DFT results

With mBJ, we obtain for tetragonal YScSbAsO8 [I-4m2] (remark: doubtful) a directional harmonic mean hole mass ⟨1/mh*⟩⁻¹ of 4.308 m₀.
With DFT-r2SCAN, we obtain for tetragonal NbTi2Mo5 [I4/mmm] (same cell size and shape as NbW2Mo5) a basal-plane resistivity due to electron-phonon scattering at 300 K of 12.08 micro-ohm cm, a c-axis electron-phonon resistivity at 300 K of 11.69 micro-ohm cm, a λ of 0.618 and an electronic MFP λe (T = 300 K) of 5.537 nm.